Task: estimate the r2SCAN result for ScMnSb in P4/nmm, tetragonal.
Answer: largest atomic moment 3.65 μB, magnetisation 0.62 T, size of the spin polarisation at Fermi level 39 % and lead of parallel spins over the best other order 27 meV per magnetic atom

Q: What does r²SCAN+U give for Rb2CoI4 in Fd-3m (remark: the magnetic order is undecided)?
A: The net magnetic moment is 0.00 μB per atom.